[DFT-r2SCAN] Zr4PdAg in I422: energy of formation = -0.2 eV/atom
[DFT-r2SCAN] LaCu4Ga in Cmmm: energy of formation = -0.3 eV/atom
[DFT (LDA)] MgLa2Al7 in P-4m2: energy of formation = -0.3 eV/atom
[DFT-r2SCAN] La2Rh in R-3m: energy of formation = -0.6 eV/atom
[DFT-PBEsol] Sc2Mn3RuSi4 in C222 (remark: doubtful: it relaxed to a cell whose proportions differ from the given one's by over 8%): energy of formation = -0.7 eV/atom
[DFT-HSE06] Ba2MnCo3Sb4 in C222 (remark: doubtful: it includes the strain energy of another functional's geometry): energy of formation = -0.4 eV/atom
[DFT-r2SCAN] BaCaZn2Ge2 in P-3m1: energy of formation = -0.6 eV/atom
[DFT-PBEsol] Sr3S2Se in P-3m1: energy of formation = -2.1 eV/atom